First-principles data

formula, case, theory, remark, In 3d BE shift vs. mean In BE of the defect-free film [eV]
a-InGaZnO4 obtained at a quenching rate of 270 K ps⁻¹, "In atom (neighbours O at 2.06, 2.12, 2.15, 2.29, 2.31 and 2.45 Å; nearest metal Zn at 2.93 Å; 3.43 Å from the defect) at interstitial H (charge +1; as a hydroxyl; nearest metals Zn at 2.5 Å, Ga at 2.6 Å, In at 2.6 Å, Zn at 2.9 Å and In at 3.1 Å)", LAK ΔSCF on r2SCAN geometries, "not checked against measurements; a learned potential made the glass; without the cell's charged background, about 0.2 eV higher per unit of positive charge", -0.04